A neutral Cu-on-Au antisite defect (site 3 of 3) in CuAu5Ca6 in No. 12 (36-atom cell, from the pure elements) was studied in optB88-vdW (remark: doubtful: it includes the strain energy of another functional's geometry), where its defect formation energy equals 1.40 eV.
Within HSE06, a neutral H interstitial in Mo3Ni2N in P4132 (24-atom cell, from the pure elements) (remark: doubtful: it includes the strain energy of another functional's geometry) is found to have a defect formation energy of -0.01 eV.
A neutral vacant Al site in AlGa3Se2S2 in No. 156 (32-atom cell, from the pure elements) was studied in r²SCAN+D4 (remark: doubtful: it includes the strain energy of another functional's geometry), where its defect formation energy equals 3.33 eV.
Within r2SCAN, a neutral Ge-on-Pd antisite defect (site 1 of 5) in Ag3Pd12Ge in No. 123 (32-atom cell, from the pure elements) is found to have a defect formation energy of -1.11 eV.
Within PBEsol, a neutral native Te interstitial in Zn5Se3Te2 in No. 160 (40-atom cell, from the pure elements) is found to have a defect formation energy of 2.68 eV.
Neutral F at an interstitial site in CdMg3CsAs3 in No. 25 (32-atom cell, from the pure elements) was studied in HSE06 (remark: doubtful: it includes the strain energy of another functional's geometry), where its defect formation energy equals -2.84 eV.
A neutral Si-on-Sn antisite defect in GeSi3C3Sn in No. 5 (32-atom cell, from the pure elements) was studied in HSE06, where its defect formation energy equals -1.04 eV.
A neutral vacant As site (site 1 of 2) in BiLa4As2Te in No. 10 (32-atom cell, from the pure elements) was studied in PBEsol, where its defect formation energy equals 3.97 eV.
Within HSE06, neutral H at an interstitial site in AlNbZrC in No. 187 (32-atom cell, from the pure elements) (remark: doubtful: it includes the strain energy of another functional's geometry) is found to have a defect formation energy of -0.22 eV.
Within r2SCAN, a neutral K-on-Ag antisite defect in V2FeAg2KO8 in No. 147 (42-atom cell, from the pure elements) (remark: not the ground state) is found to have a defect formation energy of -2.66 eV.
A neutral Sc-on-Ag antisite defect in AgScTe2 in No. 160 (28-atom cell, from the pure elements) was studied in LDA (remark: doubtful: it includes the strain energy of another functional's geometry), where its defect formation energy equals -1.08 eV.
Within PET-MAD-S 1.6 (machine-learned potential), a neutral vacant Si site (site 6 of 10) in SnSi5 in No. 1 (36-atom cell, Sn-rich) is found to have a defect formation energy of 2.07 eV.
Neutral Cu at an interstitial site in LuRbO2 in No. 194 (32-atom cell, from the pure elements) was studied in HSE06 (remark: doubtful: it includes the strain energy of another functional's geometry), where its defect formation energy equals 5.64 eV.
Within PBEsol, a neutral vacant Sb site (site 2 of 2) in Ca8Sb5P in No. 82 (28-atom cell, from the pure elements) is found to have a defect formation energy of 0.75 eV.
Within r2SCAN, a neutral vacant Ca site in FeCaB in No. 129 (24-atom cell, from the pure elements) is found to have a defect formation energy of 2.16 eV.
Within MS1, a neutral native S interstitial in SnZr4S8 in No. 166 (26-atom cell, from the pure elements) (remark: doubtful: it includes the strain energy of another functional's geometry) is found to have a defect formation energy of 1.16 eV.
A neutral Pd vacancy (site 1 of 4) in Nb2Pd9Bi in P4/mmm (24-atom cell, from the pure elements) was studied in r²SCAN-L (remark: doubtful: it includes the strain energy of another functional's geometry), where its defect formation energy equals 0.45 eV.
Within r2SCAN, a neutral As-on-Sb antisite (site 1 of 2) in In4AsSb3 in I-42m (32-atom cell, from the pure elements) is found to have a defect formation energy of -0.14 eV.
A neutral vacant Al site (site 2 of 4) in Al8LaCa3 in No. 160 (48-atom cell, from the pure elements) was studied in PET-OMat-S (machine-learned potential), where its defect formation energy equals 1.34 eV.
Within LDA, a neutral vacant As site (site 5 of 5) in Al3Ga3As5Sb in No. 6 (24-atom cell, from the pure elements) (remark: doubtful: it includes the strain energy of another functional's geometry) is found to have a defect formation energy of 3.79 eV.
Within PET-OMAD-S (machine-learned potential), a neutral vacant S site (site 2 of 3) in Pb8S5Se3 in No. 2 (32-atom cell, from the pure elements) is found to have a defect formation energy of 2.12 eV.
A neutral vacant W site in W2NiCoP4 in No. 164 (32-atom cell, from the pure elements) was studied in PBEsol, where its defect formation energy equals 2.72 eV.
Within r²SCAN+D3(BJ)-ATM, a neutral C interstitial in Hf3Zr4N7 in C2/m (42-atom cell, from the pure elements) is found to have a defect formation energy of 3.94 eV.
A neutral vacant N site (next to 1 Ge and 3 Si) in SnGe2Si3N8 in No. 44 (28-atom cell, from the pure elements) was studied in LDA (remark: doubtful: it includes the strain energy of another functional's geometry), where its defect formation energy equals 4.64 eV.
A neutral native Y interstitial in Y8Ge3PS4 in No. 166 (32-atom cell, from the pure elements) was studied in PET-OMat-S (machine-learned potential), where its defect formation energy equals 4.05 eV.
Within rev-vdW-DF2, a neutral vacant In site (site 2 of 4) in In4N3As in No. 156 (32-atom cell, from the pure elements) (remark: doubtful) is found to have a defect formation energy of 3.24 eV.
Neutral H at an interstitial site in VS in No. 187 (36-atom cell, S-rich) was studied in PET-OMat-S (machine-learned potential), where its defect formation energy equals 0.53 eV.
Within r2SCAN, a neutral vacant Zr site in Bi2NiZr3Hf3 in No. 157 (27-atom cell, from the pure elements) is found to have a defect formation energy of 2.46 eV.
A neutral Cu vacancy in CaScCuS2Te in Cmcm (36-atom cell, from the pure elements) was studied in r²SCAN+SOC (remark: doubtful: it includes the strain energy of another functional's geometry), where its defect formation energy equals 0.30 eV.
Within MACE-MPA-0 (machine-learned potential), a neutral Se-on-S antisite defect (site 3 of 4) in VW3S4Se4 in No. 156 (36-atom cell, from the pure elements) (remark: doubtful: it includes the strain energy of another functional's geometry) is found to have a defect formation energy of 0.51 eV.
A neutral Ta-on-Sn antisite defect in Sn2TaS4Se2 in No. 12 (27-atom cell, from the pure elements) was studied in vdW-DF (remark: doubtful: it includes the strain energy of another functional's geometry), where its defect formation energy equals -2.23 eV.
Within r²SCAN+SOC, a neutral Zn-on-Cd antisite defect (next to 1 S and 3 Te) in ZnCd3STe3 in No. 38 (32-atom cell, from the pure elements) (remark: doubtful: it includes the strain energy of another functional's geometry) is found to have a defect formation energy of 0.06 eV.